Simulation summary

1. HgZn3SSe3 (Cm, monoclinic): r2SCAN minimum first-shell coordination distance d_min of Zn 2.341 Å, longest Zn–X distance (X = first-shell neighbor) 2.481 Å
2. ZnCdSn4O6 (Pm, monoclinic): r2SCAN minimum first-shell coordination distance d_min of Zn 1.918 Å, longest Zn–X distance (X = first-shell neighbor) 2.086 Å
3. Mn6ZnSn (Pm, monoclinic): PBEsol minimum first-shell coordination distance d_min of Zn 2.571 Å, longest Zn–X distance (X = first-shell neighbor) 2.728 Å
4. Sr2AuZn (P21/m, monoclinic): r2SCAN minimum first-shell coordination distance d_min of Zn 2.678 Å, longest Zn–X distance (X = first-shell neighbor) 2.678 Å
5. Sc6Zn6SnPb2 (C2/m): r2SCAN minimum first-shell coordination distance d_min of Zn 2.466 Å, longest Zn–X distance (X = first-shell neighbor) 2.928 Å
6. LaYAg3Zn (Cm, monoclinic): r2SCAN minimum first-shell coordination distance d_min of Zn 2.647 Å, longest Zn–X distance (X = first-shell neighbor) 2.826 Å